Calculated properties

Crystal & Space group & Theory & Remark & Magnetic moment [μB/atom] \\
\hline
Na$_3$BaMo$_4$O$_{12}$ & #204 & DFT-r2SCAN & the magnetic order is undecided & 0.04 \\
Tl$_2$SrCdF$_6$ & #51 & r2SCAN+rVV10 & - & 0.00 \\
RuPt$_2$ & #164 & DFT-PBEsol & - & 0.00 \\
NaSbTe$_2$ & #166 & r2SCAN+rVV10 & - & 0.00 \\
CsCu$_2$NbO$_4$ & #140 & DFT-r2SCAN & - & 0.00 \\
IrCu$_3$ & #62 & DFT-r2SCAN & - & 0.00 \\
sodium orthotantalate & #217 & DFT-HSE06 & - & 0.00 \\
NaSr5Ca2MnMo7O32 & P2 & r2SCAN+rVV10 & - & 0.00 \\
Si$_8$BC$_6$N & #111 & DFT-r2SCAN & - & 0.00 \\
MgTi$_3$V$_2$Si$_2$O$_{16}$ & #81 & DFT-r2SCAN & - & 0.00 \\
CaGd5Y2N8 & I4/mmm & DFT-r2SCAN & - & 2.12 \\
mercury(II) metavanadate & #12 & r2SCAN+D4 & - & 0.00 \\